Calculated properties

Ag$_{5}$InSbSn (space group Pmm2, orthorhombic) by PBE → density of states within about 0.2 eV of the Fermi energy 0.305 states/eV per atom
rocksalt CHf by PBE → density of states within about 0.2 eV of the Fermi energy 0.141 states/eV per atom
Hf$_{2}$N$_{5}$V$_{3}$ (space group R-3m, rhombohedral) by optB88-vdW → density of states within about 0.2 eV of the Fermi energy 0.686 states/eV per atom
PdNiIn2Sn4 (space group P-3m1) by vdW-DF-C09 → density of states within about 0.2 eV of the Fermi energy 0.417 states/eV per atom